Computed values

- α-quartz O2Si, O_i-O_i associate, charge +1, spin 1/2, about C2 symmetry, nucleus: O with 2 Si at 1.62 to 1.63 Å, 2.57 Å from the atom with the most spin, mean of 2 alike: HSE net p spin on the atom (in its PAW sphere) 0.010 electrons
- HfO2 (space group Pca21), C on O's site, charge -1, spin 1/2, on the O site with 4 Hf at a mean 2.18 Å, about C1 symmetry, nucleus: O with 4 Hf at 2.14 to 2.25 Å, 2.52 Å from the atom with the most spin: HSE (remark: the electron may be partly the host's own) net p spin on the atom (in its PAW sphere) 0.046 electrons